Simulation summary

crystal & system & functional & remark & Hf 4f7/2 XPS peak position on a binding-energy scale zeroed at the adsorbate-free surface's vacuum level and calibrated with one measured line [eV] \\
\hline
bare, unpassivated (-111) surface of the monoclinic polymorph of HfO2 & Hf atom (in Cl3Hf; bonded to 3 Cl, and to 2 O of the surface) of the adsorbed product of the step HfCl4 → HfCl3* + Cl*, coverage 0.76 × 10¹⁴ cm⁻² & HSE06 ΔSCF on r²SCAN+rVV10 geometries & its lab check passed, but had no case like this; its calibration, in a metal, may not carry over; the product may have lower forms; less sure for a transition metal in a compound & 22.25 \\
(101) face of alpha-cristobalite SiO2 carrying 4.9 hydroxyls per square nanometre as single silanols & Hf atom (in C9H23HfN2O; bonded to O and 2 N, and to 2 O of the surface) of the adsorbed product of the step O-Hf(NEtMe)3* + iPrOH → O-Hf(NEtMe)2(OiPr)* + HNEtMe (earlier: Hf(NEtMe)4 binds at O-H and loses NEtMe as HNEtMe), coverage 0.61 × 10¹⁴ cm⁻² & r²SCAN ΔSCF on r²SCAN+rVV10 geometries & its lab check passed, but had no case like this; its calibration, in a metal, may not carry over; the product may have lower forms; less sure for a transition metal in a compound & 21.10 \\